With r²SCAN+rVV10, we obtain for TaVW₂S₈ in Pmm2 an elastic tensor component C44 of 11.4 GPa, an elastic tensor component C55 of 82.6 GPa and an elastic tensor component C66 of 11.7 GPa. With r²SCAN+rVV10, we obtain for Pd(SO₄)₂ in C2/m an elastic tensor component C46 of -3.0 GPa.